Calculated properties

LC-ωPBE-D3(BJ)/SMD//B3LYP-D4 run on aqueous reaction H15FSi10 (SMILES F[Si]12[SiH2][SiH]3[SiH2][SiH]([SiH2][SiH]([SiH2]3)[SiH2]1)[SiH2]2) + HOCl → HCl + H15FOSi10 (SMILES F[Si]12O[SiH2][SiH]3[SiH2][SiH]([SiH2][SiH]([SiH2]3)[SiH2]1)[SiH2]2), undissociated molecules at 1 mol/L in pure water, no explicit solvent (remark: checked against only a few measurements) finished: free energy of reaction ΔGr (T = 25 °C) = -407.6 kJ/mol
r2SCAN meta-GGA run on V at the Mo/β-Si3N4 coincidence phase boundary, (110) plane of Mo against (0001) plane of β-Si3N4, one solute atom per 1.05 nm², matched at 15:2 surface cells, rotated by 19.5°, Si3N4 strained by 3.6% and 1.5% (remark: this method missed its lab check; an idealized interface, with no sites tried inside the Si3N4; the fracture surfaces are metastable) finished: Rice-Wang change in work of separation per solute atom, solute on the Mo fracture surface (negative if embrittling) = 0.22 eV, Δ(2γ_int), solute on the Mo fracture surface = 0.03 J/m²
transition-state theory on r2SCAN+rVV10 run on individual Hf atom on the (110) surface of W (remark: this method missed its lab check on barriers) finished: rate constant k_hop(25 °C) per path, easiest direction = 1500 s⁻¹, rate constant k_hop(100 °C) per path, easiest direction = 96000 s⁻¹, rate constant k_hop(250 °C) per path, easiest direction = 1.1e+07 s⁻¹, rate constant k_hop(400 °C) per path, easiest direction = 1.4e+08 s⁻¹
optB88-vdW//rev-vdW-DF2 run on reaction Ni(CH2CHCH2)(Cp)* → Ni(CH2CHCH)(Cp)* + H* on Ni/Si-terminated NiSi(111) precovered with 7.8 Ni per nm², 1.16 nm² cell (remark: the same calculation in rev-vdW-DF2 missed its lab check on clean surfaces' barriers; the barrier may be far too high, as the path may not begin at the reactant's lowest pose) finished: Ea,app (from the gas-phase reactant) = -2.63 eV
ωB97M-V/SMD//B3LYP-D4 run on the aqueous cleavage of the Si-O bond of Si(OH)F2-OH by water (helped by H3PO4), 3 further explicit waters, etchant at 1 mol/L, associative path (remark: this method missed its lab check) finished: gas-phase ΔEel part of the activation Gibbs energy at 25 °C = -42.5 kJ/mol, implicit solvation contribution to the free energy barrier at 25 °C = 18.7 kJ/mol, zero-point component ΔE_ZPE of the Gibbs activation energy at 25 °C = 4.9 kJ/mol, ΔH_therm contribution to ΔG‡(25 °C) = -5.5 kJ/mol, entropic barrier −TΔS‡ at 25 °C = 64.3 kJ/mol
DFT (PBEsol) run on Si(111), with one OH on each top Si atom, band of the bend of OH bonded to Si (mixed with the motion of the slab's own bonds; Si-O stretch of OH bonded to Si; 9 modes per cell), 1.2 nm² cell (remark: an idealized termination) finished: intensity-weighted ⟨ν̃_harm⟩ = 919 1/cm
ωB97M-V//ωB97X-D3(BJ) run on gas-phase protolysis Pt(MeCp)(CH3)I2 + HI → Pt(MeCp)I3 + CH4 finished: Eckart tunneling correction factor for the highest transition state at 100 °C = 1.7, Eckart tunneling correction factor for the highest transition state at 200 °C = 1.4, Eckart tunneling correction factor for the highest transition state at 300 °C = 1.2, Eckart tunneling correction factor for the highest transition state at 400 °C = 1.2
RPBE on rescaled rev-vdW-DF2 geometries run on subsurface interstitial F under the Mo(110) surface, the most weakly bound atom of an adsorbed layer of 10.7 F atoms/nm² (6 per cell), with the others left on the surface, most stable site 2.15 to 4.3 Å deep (remark: the same calculation in rev-vdW-DF2 missed its lab check on pure metals) finished: ΔE vs. F(ads) = 4.55 eV
r2SCAN+rVV10//rev-vdW-DF2 run on AlH(CH3)Cl adsorbed on the Al/Ru termination of RuAl(110) (remark: the same calculation in rev-vdW-DF2 missed its lab check; the slab's lower magnetic state isn't used) finished: E_ads (negative if bound) = -3.28 eV, ΔE_form (ref. Al(s), CH4(g), HCl(g), H2(g)) = -3.23 eV
rev-vdW-DF2 run on solid C7H16BN (SMILES [BH3-][N+]12CCC(CC1)CC2), molecular crystal, space group P213, 4 formula units per primitive cell (remark: this method missed its lab check on differences between like compounds; probably too high, as the crystal has no thermal expansion or disorder) finished: sublimation entropy ΔS_sub at 298 K and 1 bar = 181 J/(mol K)
r2SCAN on HSE06 geometries run on rutile TiO2 [P42/mnm], Os on Ti's site, charge 0, spin 1, about D2h symmetry, nucleus: O with 3 Ti at 1.95 to 1.97 Å, 4.08 Å from the atom with the most spin, mean of 8 alike (remark: in a test radical the isotropic part was over 25% off the all-electron value) finished: a_iso(¹⁷O) = -0.36 MHz, ¹⁷O dipolar hyperfine coupling T (A∥ = a_iso + 2T) = -0.31 MHz
r2SCAN + Kubo-Greenwood on PBEsol geometries run on Ru [P6_3/mmc], randomly distributed Ni_Ru substitutional defects, 3.1 per 100 lattice sites, atoms at rest, averaged over directions finished: residual resistivity ρ0 = 7.7 uOhm cm, ratio of residual resistivity ρ0 to defect content = 2.5 μΩ cm per % of sites
B3LYP-D4/C-PCM run on second intermediate formed during Si–N scission of SiF3-NHSiH3 (Si3N4 cluster model) by aqueous HF, 6 further explicit waters, etchant at 1 mol/L, associative path; at this point: adduct finished: Si(central)–N(leaving) bond length = 1.905 Å
PBE0-D3(BJ)//ωB97X-D3(BJ) run on the reactant complex of the gas-phase oxidative addition Rh(C2H4)(acac) + CH3OH → RhH(C2H4)(CH3O)(acac), singlet; acac: acetylacetonate (remark: not checked against measurements) finished: ΔH(298 K) relative to separated reactants = -96.3 kJ/mol
HSE06 hybrid DFT run on alpha-quartz SiO2, O_i-Hf_Si associate, charge +2, spin 1, about C1 symmetry, nucleus: Si with 4 O at 1.56 to 1.90 Å, 2.73 Å from the atom with the most spin (remark: the isotropic part lacks core polarization) finished: A_iso(²⁹Si) = -12.3 MHz, ²⁹Si anisotropic HFCC A_aniso (A∥ = A_iso + 2A_aniso) = -2.87 MHz
LAK on r2SCAN geometries run on amorphous In-Ga-O with In:Ga = 2:1, O atom (bonded to 2 In and 2 Ga; 2.57 Å from the defect) at an O vacancy holding two H (charge 0; as two H on metals; the missing O was bonded to 4 In; nearest metals In at 2.2 Å, In at 2.2 Å, In at 2.3 Å, In at 2.4 Å and Ga at 3.7 Å) (remark: such values missed their lab check; a learned potential made the glass) finished: ¹⁷O quadrupole coupling constant (C_Q) = 3.19 MHz